Simulation summary

* amorphous InGaO_x (In/Ga = 3/1), In atom (bonded to 5 O; 3.44 Å from the defect) at interstitial H (charge +1; as a hydroxyl; nearest metals In at 2.5 Å, In at 2.7 Å, In at 2.9 Å, In at 3.2 Å and In at 3.3 Å): LAK on r2SCAN geometries (remark: such values missed their lab check, which had only other elements; a learned potential made the glass) ¹¹⁵In quadrupole coupling C_Q (eQV_zz/h) 196 MHz
* amorphous In2O3, In atom (bonded to 6 O; 3.79 Å from the defect) at an O vacancy holding one H (charge +1; as H on metal; the missing O was bonded to 4 In; nearest metals In at 2.1 Å, In at 2.1 Å, In at 2.4 Å, In at 2.5 Å and In at 3.5 Å): LAK on r2SCAN geometries (remark: such values missed their lab check, which had only other elements; a learned potential made the glass) ¹¹⁵In quadrupole coupling C_Q (eQV_zz/h) 169 MHz
* amorphous InGaO_x (In/Ga = 1/2), In atom (bonded to 5 O; 2.99 Å from the defect) at interstitial H (charge -1; as a hydroxyl; nearest metals Ga at 2.5 Å, Ga at 2.6 Å, In at 2.8 Å, In at 3.0 Å and In at 3.1 Å): r2SCAN (remark: such values missed their lab check, which had only other elements; a learned potential made the glass; metals trap two of the electrons, and in HSE06 such forms are almost never as stable as charge +1; includes a lasting rearrangement of the glass) ¹¹⁵In quadrupole coupling C_Q (eQV_zz/h) 201 MHz, electric-field-gradient (EFG) asymmetry η 0.46
* amorphous InZnO_x (In/Zn = 5/1), In atom (bonded to 5 O at 2.02 to 2.31 Å), no defects, quench #7: HSE06 on r2SCAN geometries (remark: such values missed their lab check, which had only other elements; a learned potential made the glass) ¹¹⁵In quadrupole coupling C_Q (eQV_zz/h) -181 MHz
* amorphous mixed oxide of indium, gallium and zinc in the atomic proportions 5:1:6, In atom (bonded to 5 O; 3.89 Å from the defect) at interstitial H (charge -1; as a hydroxyl; nearest metals Zn at 2.6 Å, In at 2.7 Å, Ga at 2.8 Å, Zn at 2.8 Å and In at 2.8 Å): HSE06 on r2SCAN geometries (remark: such values missed their lab check, which had only other elements; a learned potential made the glass; it may ionize in a larger cell; metals trap two of the electrons, and in HSE06 such forms are almost never as stable as charge +1) ¹¹⁵In quadrupole coupling C_Q (eQV_zz/h) 188 MHz
* amorphous InGaZnO4 (cooled at 270 K/ps), In atom (bonded to 5 O; 3.80 Å from the defect) at interstitial H (charge +1; as a hydroxyl; nearest metals Zn at 2.3 Å, Zn at 2.6 Å, In at 2.7 Å, Ga at 2.7 Å and Zn at 2.7 Å): LAK on r2SCAN geometries (remark: such values missed their lab check, which had only other elements; a learned potential made the glass) ¹¹⁵In quadrupole coupling C_Q (eQV_zz/h) 167 MHz
* amorphous In-Zn oxide (In:Zn = 2:1), In atom (bonded to 5 O; 3.25 Å from the defect) at an O vacancy (charge +2; the missing O was bonded to 3 In and 1 Zn; nearest metals In at 2.3 Å, In at 2.3 Å, In at 2.6 Å, Zn at 2.7 Å and In at 3.3 Å): r2SCAN (remark: such values missed their lab check, which had only other elements; a learned potential made the glass; includes a lasting rearrangement of the glass) ¹¹⁵In quadrupole coupling C_Q (eQV_zz/h) 176 MHz, electric-field-gradient (EFG) asymmetry η 0.37
* amorphous mixed oxide of indium, gallium and zinc in the atomic proportions 3:2:1, In atom (bonded to 5 O at 2.07 to 2.30 Å) (the 2nd highest in coupling of 3 such), no defects, quench #3: r2SCAN (remark: such values missed their lab check, which had only other elements; a learned potential made the glass) ¹¹⁵In quadrupole coupling C_Q (eQV_zz/h) -164 MHz, electric-field-gradient (EFG) asymmetry η 0.81